{"formula": "reactant complex of the gas-phase reaction HfCp2Cl2 + Si(NH2)4 → Hf(NH2)CpCl2 + Si(NH2)3(cyclo[CHCHCHCHCH])", "case": "singlet; second reactant: a molecular model of an amino group; surface modeled: silicon nitride", "xc": "ωB97X-D3(BJ)", "silicon–carbon distance for the bond that the reaction forms [Å]": 3.66, "MBO(Si–C) for the bond formed during the reaction": 0.00}
{"formula": "amorphous indium zinc oxide with an atomic In:Zn ratio of 2:1", "case": "O atom (bonded to 2 In and 2 Zn; 2.90 Å from the defect) at an O vacancy with one H 2.8 Å away (charge -1; as H on metal; the missing O was bonded to 3 In; the metals nearest to the vacant site are In at 1.4 Å, Zn at 2.0 Å, Zn at 2.4 Å, In at 2.5 Å and Zn at 3.2 Å)", "xc": "r²SCAN", "remark": "such values missed their lab check; a learned potential made the glass; the structure isn't a minimum in HSE06; it may ionize in a larger cell; metals trap two of the electrons, and in HSE06 such forms are almost never as stable as charge +1; the sign means little, as η is near 1", "oxygen-17 quadrupolar coupling C_Q [MHz]": 1.73, "electric field gradient asymmetry parameter": 0.94}
{"formula": "amorphous indium gallium zinc oxide with an atomic ratio of In:Ga:Zn = 1:3:6", "case": "Zn atom (bonded to 4 O at 1.89 to 2.07 Å), melt-quench model no. 7, without defects", "xc": "LAK on r²SCAN geometries", "remark": "such values missed their lab check; a learned potential made the glass", "QCC C_Q for Zn-67 [MHz]": 15.6}
{"formula": "reaction Rh(EtCp)(chd)* → Rh(cyclo[CH2CHCHCHCHCH])(EtCp)* + H* on Rh(111) precovered with 5.7 NH per nm²", "case": "1.57 nm² cell, chd: 1,3-cyclohexadiene", "xc": "RPBE//rev-vdW-DF2", "remark": "it binds differently on the clean surface", "change in transition-state energy from the clean surface, with both energies relative to the gas [eV]": 0.75}
{"formula": "AlN", "case": "(Be_{Al}–Ti_{Al}) defect complex, spin-1/2 center with charge +1, near-Cs symmetry", "xc": "DD-PBE0 on HSE06 geometries", "sum of Al atomic spin populations [electrons]": 0.01, "sum of Be atomic spin populations [electrons]": 0.01, "sum of N atomic spin populations [electrons]": 0.98, "sum of Ti atomic spin populations [electrons]": 0.00}
{"formula": "non-crystalline Zr2Al2O7", "case": "reaction Zr-O + H2 → Zr-H + H-O of one molecule with one Zr-O bond, at one representative 2.21 Å Zr–O bond, attacked Zr coordinated by 7 O, leaving O by 2 Al and 1 Zr at 97° and 139° to that bond", "xc": "PBE0-D3(BJ) on r²SCAN+rVV10 geometries", "remark": "a learned potential made the glass", "calculated band gap at Γ of the host cell before the molecule is added [eV]": 6.20, "calculated reactant-state energy gap of the cell at the Gamma point (molecule alongside) [eV]": 6.25}
{"formula": "gaseous SiF3(NiPr2)", "case": "name: (diisopropylamino)trifluorosilane", "xc": "binary-encounter-Bethe (BEB) theory on Hartree-Fock orbitals with an ωB97M-V threshold", "remark": "this method missed its lab check", "maximum total electron ionization cross section σ_max [Å²]": 21.4}
{"formula": "bare WC(0001), ending in W", "case": "ordered monolayer of the thiol C6H6S (R-SH → RS* + ½ H2, R = phenyl), 3.42 molecules per nm², 1 per cell", "xc": "rev-vdW-DF2", "remark": "this kind of calculation missed its lab check; such changes were mostly too negative; a ring has leant over, and binds through its carbons", "overlayer-induced change in work function ΔW [eV]": -1.93}